DFT results

Ca-Ag compound CaAg2 (Imma, no. 74)
functional: hybrid DFT (HSE06)
remark: not checked against measurements
areal ballistic conductance for transport normal to the (001) plane: 0.490 ×10¹⁵ S/m²
areal ballistic conductance for transport normal to the (100) plane: 0.567 ×10¹⁵ S/m²
areal ballistic conductance for transport normal to the (010) plane: 0.434 ×10¹⁵ S/m²
areal ballistic conductance for transport normal to the (110) plane: 0.560 ×10¹⁵ S/m²
areal ballistic conductance for transport normal to the (101) plane: 0.559 ×10¹⁵ S/m²
areal ballistic conductance for transport normal to the (011) plane: 0.457 ×10¹⁵ S/m²